Computed values

Crystal & Symmetry & System & Theory & Remark & Surface energy [J/m^2] \\
\hline
ordered In$_2$S$_{2.5}$Se$_{0.5}$ & C2, monoclinic & (100) facet, t$_{film}$ = 9.7 Å & vdW-DF-cx & doubtful: it includes the strain energy of another functional's geometry & 0.6 \\
Cr$_3$B$_4$ & Immm, orthorhombic & (100) facet, t$_{film}$ = 7.3 Å & PBE & doubtful & 3.6 \\